[r²SCAN] Sr₈Mo₆O₂₁ (space group P1, No. 1): total magnetic moment per atom = 0.00 μB per atom
[r²SCAN] ZrNiCu₂ (space group Pm, No. 6): formation energy from the elements = -0.24 eV atom⁻¹
[r²SCAN] FeCoNi₂B₂ (space group Fmm2, No. 42): average volume per atom = 8.8 Å^3/atom
[r2SCAN+U+rVV10] CuZn9O10 (space group P1): B0 = 152 GPa
[r²SCAN] Ti2Si5 (space group Cmcm): formation energy from the elements = -0.41 eV atom⁻¹
[r²SCAN] MnPdAl (space group P6₃/mmc, No. 194): elastic shear modulus = 53 GPa, tensile modulus = 141 GPa
[r²SCAN] barite (BaSO₄), (001)-oriented surface: surface energy γ = 0.41 J m-2
[r²SCAN] RuIr₂O₆ (space group P4₂/mnm, No. 136): B0 = 284 GPa